Formula & Space group & Theory & Result \\
\hline
SrHfPt & P4/nmm & r²SCAN & quadrupole coupling size (Hf) 1425 MHz; highest NQR line (Hf) 305 MHz; field gradient Vzz (Pt) -17.7 ×10²¹ V/m²; field gradient's asymmetry (Pt) 0.00 \\
W3NiIr4 & I4/mmm & r²SCAN & quadrupole coupling size (Ir) 9.17 MHz; highest NQR line (Ir) 4.71 MHz \\
Zr2Ir2In & P4/mbm & r²SCAN & quadrupole coupling size (Ir) 246 MHz; highest NQR line (Ir) 133 MHz \\
CsHgSiTe3 & C2/m & r2SCAN+rVV10 & quadrupole coupling size (Hg) 427 MHz; highest NQR line (Hg) 215 MHz \\
LaPd6Au & P4/mmm & r²SCAN & quadrupole coupling size (Au) 42.5 MHz; highest NQR line (Au) 21.3 MHz \\
HgMnF6 & R-3 & r2SCAN+U & quadrupole coupling size (Mn) 1.50 MHz; highest NQR line (Mn) 0.451 MHz \\
CeCoOs & Imma & r²SCAN & quadrupole coupling size (Os) 498 MHz; highest NQR line (Os) 256 MHz \\
NbRuIrPt & Pmmm & r²SCAN & quadrupole coupling size (Ru) 27.5 MHz; highest NQR line (Ru) 7.49 MHz; field gradient Vzz (Ir) 5.29 ×10²¹ V/m²; field gradient's asymmetry (Ir) 0.16; quadrupole coupling size (Ir) 104 MHz; highest NQR line (Ir) 52.4 MHz \\
LaIrP & I41md & r²SCAN & quadrupole coupling size (Ir) 865 MHz; highest NQR line (Ir) 435 MHz \\
La2Ir2In & C2/c & r²SCAN & quadrupole coupling size (Ir) 552 MHz; highest NQR line (Ir) 297 MHz \\
Ni2Pt8Au & C2/m & r²SCAN & quadrupole coupling size (Au) 39.3 MHz; highest NQR line (Au) 20.9 MHz \\
K3HgI3 & R-3 & r2SCAN+rVV10 & quadrupole coupling size (Hg) 19.7 MHz; highest NQR line (Hg) 9.83 MHz \\
LaHg2 & P6/mmm & r²SCAN & quadrupole coupling size (Hg) 291 MHz; highest NQR line (Hg) 146 MHz \\
ScIrH3 & Cmcm & r²SCAN & quadrupole coupling size (Ir) 436 MHz; highest NQR line (Ir) 218 MHz \\
BaHgP2O7 & P-1 & r²SCAN & quadrupole coupling size (Hg) 270 MHz; highest NQR line (Hg) 147 MHz \\
LaIrC2 & Cc & r²SCAN & quadrupole coupling size (Ir) 1100 MHz; highest NQR line (Ir) 554 MHz \\
BaY3Ru & Pmma & r²SCAN & quadrupole coupling size (Ru) 110 MHz; highest NQR line (Ru) 32.3 MHz \\
Sr2IrTaO6 & C2/m & r²SCAN & quadrupole coupling size (Ir) 13.2 MHz; highest NQR line (Ir) 6.63 MHz; field gradient Vzz (Ta) 1.75 ×10²¹ V/m²; quadrupole coupling size (Ta) 134 MHz; highest NQR line (Ta) 28.6 MHz \\
ZrAuZn & Immm & r²SCAN & quadrupole coupling size (Au) 358 MHz; highest NQR line (Au) 179 MHz \\
La5CoIrAu2 & Cmc21 & r²SCAN & quadrupole coupling size (Ir) 176 MHz; highest NQR line (Ir) 95.9 MHz \\
CuAuAl2Se4 & I-42m & r²SCAN & quadrupole coupling size (Au) 72.8 MHz; highest NQR line (Au) 36.4 MHz \\
CaAuGa4 & Cmcm & r²SCAN & quadrupole coupling size (Au) 61.1 MHz; highest NQR line (Au) 30.6 MHz \\
Ca2Au4Al5 & Fmmm & r²SCAN & quadrupole coupling size (Au) 283 MHz; highest NQR line (Au) 142 MHz \\
LiAu2Zn2 & C2/m & r²SCAN & quadrupole coupling size (Au) 116 MHz; highest NQR line (Au) 58.2 MHz \\